r2SCAN+rVV10 with HSE06 band edges predicts that a NaF(100)/LiF(100) stack has a valence band offset (NaF relative to LiF) of 0.632 eV and a conduction band offset (NaF relative to LiF) of -2.38 eV. r2SCAN+rVV10 with HSE06 band edges gives a SrMg2As2(0001)/Ba2NF(0001) stack a valence band offset (SrMg2As2 relative to Ba2NF) of -0.191 eV and a conduction band offset (SrMg2As2 relative to Ba2NF) of -0.172 eV.